[DFT-HSE06] ZrO2 (Pca21), Ga on Zr's site (remark: the host's gap may be too narrow; not checked against measurements): (1+/1-) level relative to the valence band maximum = 1.27 eV, (1+/1-) level's depth below the conduction band minimum = 4.26 eV
[DFT-r2SCAN] amorphous oxide of In and Zn in the atomic ratio 2:1, O vacancy (charge +1; the missing O was bonded to 3 In; nearest metals In at 2.0 Å, In at 2.1 Å, In at 2.9 Å, In at 3.2 Å and In at 3.7 Å) (remark: not checked against measurements; a learned potential made the glass; it may ionize in a larger cell; this form is never the stable one in HSE06): rms EPR linewidth ΔB_rms (whole pattern, In, Ga and H hyperfine structure) = 383.8 mT, overall ESR hyperfine broadening from In, Ga and H nuclei (standard deviation σ, single dominant nucleus excluded) = 57.2 mT, PR_spin (fraction of cell, ≈170 atoms) = 0.068